Simulation summary

Si4GeC3 (space group P-43m) | GGA-PBE | mixing energy relative to SiGe and SiC in the F-43m structure 407.7 meV atom⁻¹
Si4Ge3C (space group P-43m) | GGA-PBE (remark: doubtful: it includes the strain energy of another functional's geometry) | mixing energy relative to SiGe and SiC in the F-43m structure 268.9 meV atom⁻¹
Si2GeC (space group P-4m2) | SCAN (remark: doubtful: the cell and its end members may not have kept one structure) | mixing energy relative to SiGe and SiC in the F-43m structure 449.1 meV atom⁻¹